DFT results

r2SCAN meta-GGA predicts that Mn7 O12 Sr1 (#204) has a density of 5.45 g/cm³, an energy above competing phases of -13 meV/atom, a cohesive energy of 5.15 eV/atom and a states at Fermi level of 0.13 per eV per atom.